Calculated properties

GAM predicts that a neutral Ir vacancy in tetragonal IrPt6Pd (P4/mmm) (32-atom cell) has a mean density of states in a window of roughly ±0.4 eV centred on EF of 1.519 states/eV per atom.
HSE06 gives S substituting for C (next to 1 Cr and 5 Mo) in Mo5CrC6 (Imm2) (1 in 12) a mean density of states in a window of roughly ±0.4 eV centred on EF of 0.166 states/eV per atom.
BEEF-vdW predicts that a neutral Cu-on-Ag antisite (next to 6 Ag, 2 Al and 4 Cu) in orthorhombic Ag2CuAl2 (Imm2) (35-atom cell) has a mean density of states in a window of roughly ±0.4 eV centred on EF of 0.307 states/eV per atom.
PBEsol gives L21 DyAu2In a mean density of states in a window of roughly ±0.4 eV centred on EF of 1.724 states/eV per atom, a spin polarisation near the Fermi level of -76.92 % and a max. atomic spin moment ms of 4.707 Bohr magnetons.
AM05 predicts that LaCoIn5 (P4/mmm) has a mean density of states in a window of roughly ±0.4 eV centred on EF of 0.490 states/eV per atom.
r²SCAN+SOC predicts that Ag substituting for Mo in beta-MoB2 (R-3m) (1 in 8) has a mean density of states in a window of roughly ±0.4 eV centred on EF of 0.304 states/eV per atom.
r2SCAN predicts that substitutional Ga (site 2 of 2) in 4H-Ag (P6_3/mmc) (2.78% Ga) has a mean density of states in a window of roughly ±0.4 eV centred on EF of 0.283 states/eV per atom.
r²SCAN+rVV10 gives full-Heusler MnCo2Si a mean density of states in a window of roughly ±0.4 eV centred on EF of 0.303 states/eV per atom, a spin polarisation near the Fermi level of 86.84 % and a max. atomic spin moment ms of 3.135 Bohr magnetons. Experimentally, it has an ordered moment of 3.6 μB (L21, for Mn).
OFR2 gives Hf substituting for Zr (8-fold site) in Zr5CuSb3 (P63/mcm) (1 in 20) a mean density of states in a window of roughly ±0.4 eV centred on EF of 0.590 states/eV per atom.
HISS predicts that the neutral C interstitial in hexagonal SrPt6Ga4 (P-6m2) (33-atom cell) has a mean density of states in a window of roughly ±0.4 eV centred on EF of 0.284 states/eV per atom.
HSE06 gives a neutral Hf vacancy (site 2 of 2) in ScHf3Ir12 (P4/mmm) (32-atom cell) a mean density of states in a window of roughly ±0.4 eV centred on EF of 0.569 states/eV per atom.
BEEF-vdW predicts that Ru-site Zn in tetragonal Ca2Ru2O7 (I4_1/amd) (1 in 8) has a mean density of states in a window of roughly ±0.4 eV centred on EF of 0.794 states/eV per atom.